Calculated properties

a near-interfacial O_i defect in the a-HfO2/single-layer MoS2 heterostructure (0.0 Å into the monolayer MoS2 from interface 2, bonded to 1 Hf + 1 S at charge 0, bonded to 1 Hf + 1 S at charge -2) was studied in HSE06+D3(BJ) (remark: one site in one model; a metastable level; includes a wider rearrangement of the stack; not converged with the cell's size; this method missed its lab check), where its ε_vert(-1 → -2) − E_VBM(monolayer MoS2) equals 2.34 eV, its E_relax after vertical transition (-1 → -2) equals 0.40 eV, its ε_vert(-2 → -1) − E_VBM(monolayer MoS2) equals 1.60 eV, its E_relax after vertical transition (-2 → -1) equals 0.34 eV and its configuration coordinate displacement ΔQ for the -1/-2 transition equals 4.7 amu^½ Å. Within HSE06+D3(BJ), a near-interfacial O_i defect in the a-Al2O3/single-layer MoS2 heterostructure (0.2 Å into the monolayer MoS2 from interface 1, bonded to 1 S at charge 0, bonded to 1 Al + 1 S at charge -2) (remark: one site in one model; one charge is only metastable; includes a wider rearrangement of the stack; the defect moves or rebonds away from this site; not converged with the cell's size; this method missed its lab check; includes rebonding) is found to have an ε_vert(-1 → 0) − E_VBM(monolayer MoS2) of 1.72 eV, an E_relax after vertical transition (-1 → 0) of 0.58 eV and a configuration coordinate displacement ΔQ for the 0/-1 transition of 17.0 amu^½ Å. a Mo vacancy near the interface of a-SiO2 on single-layer MoS2 (in monolayer MoS2, 3.1 Å from interface 2, coordinated by 6 S) was studied in HSE06+D3(BJ) (remark: one site in one model; includes a wider rearrangement of the stack; the carrier is trapped on other atoms nearby; not converged with the cell's size; this method missed its lab check; includes rebonding), where its ε_vert(0 → -1) − E_VBM(monolayer MoS2) equals 1.38 eV, its E_relax after vertical transition (0 → -1) equals 0.56 eV, its ε_vert(-1 → 0) − E_VBM(monolayer MoS2) equals 0.38 eV, its E_relax after vertical transition (-1 → 0) equals 0.44 eV and its configuration coordinate displacement ΔQ for the 0/-1 transition equals 10.7 amu^½ Å.